Simulation summary

At the r²SCAN level, orthorhombic LiNbO3 [Pnma] shows an effective mass of electrons of 0.67 m_e.
According to r2SCAN+rVV10, rhombohedral ordered Mg0.5Cd0.5Te [R3m] has an effective mass of electrons of 0.15 m_e.
According to r2SCAN+rVV10, NaAuCl6 [C2/m] has an effective mass of electrons of 3.20 m_e.
At the r2SCAN+rVV10 level, monoclinic C4H6O7Sr [P2_1] shows an effective mass of electrons of 7.90 m_e.